Simulation summary

RPBE//rev-vdW-DF2 run on reaction Al(hfac)(CH3)* → Al(hfac)* + CH3* on Rh(100), hfac: hexafluoroacetylacetonate (remark: this method puts whole depositions too far uphill) finished: ΔrE for separately adsorbed species = 0.73 eV
r²SCAN+rVV10 run on Ge(111), with one F on each top Ge atom, etch step (*Ge)GeF3 + HCl(g) → *GeH + GeClF3(g) (HCl breaking the last Ge-Ge back bond; once the site has reacted with 2 F2), 1.25 nm² cell (remark: not checked against measurements; an adsorbed atom starts beneath the surface; other bonds change too) finished: ΔE (separated reactants → separated products) = 0.97 eV, energy of the adsorbed product state with respect to the separated reactants = 0.37 eV